Compound, Case, Theory, Remark, Result
a free-standing (001) film of 6 cation layers cut from polar orthorhombic (Pca21) ZrO2, "polar axis c, 1×2 cell, with 1 × (O²⁻ added on the positive face and O²⁻ taken off on the negative face) per 53 Å² cell", LDA on r2SCAN+rVV10 geometries, not checked against measurements, "surface formation energy (mean of both faces) 2.05 J/m2; energy measured from that of the bulk P21/c monoclinic structure 609.0 meV per cation; parent-crystal ΔE vs. bulk monoclinic (P21/c) 40.1 meV per cation; difference in vacuum energy level, positively poled face minus negatively poled face -0.58 eV"
free-standing (110) slab of tetragonal (P42/nmc) HfO2 with 6 cation layers, "orientation given for a 3.6 × 3.6 × 5.2 Å bulk cell, each surface carrying 2 adsorbed HF per 26 Å²", PBEsol on r2SCAN+rVV10 geometries, not checked against measurements; it may have no barrier to the lower form; only metastable, "surface formation energy (mean of both faces, relative to the crystal and free HF at 0 K) -1.00 J/m2; formation energy relative to monoclinic P21/c bulk and gas-phase HF at 0 K -135.8 meV per cation"
freestanding (010)-oriented monoclinic Hf0.5Zr0.5O2 (P21/c) thin film with a thickness of 6 cation layers, "layer-by-layer Hf/Zr alternation, 2 O per surface exchanged for F (2 F per O) in a 27 Å² cell", PBEsol on r2SCAN+rVV10 geometries, not checked against measurements, "surface formation energy (mean of both faces, relative to the crystal and free HF and H2O at 0 K) -1.01 J/m2; relative energy (references: monoclinic P21/c bulk, free HF and free H2O, 0 K) -280.3 meV per cation; oxygen-to-fluorine substitution energy of the bare film per O replaced by 2 F (reactant HF, byproduct H2O, negative if favorable) -1.998 eV; magnitude of the vacuum-level offset between the two faces 0.02 eV"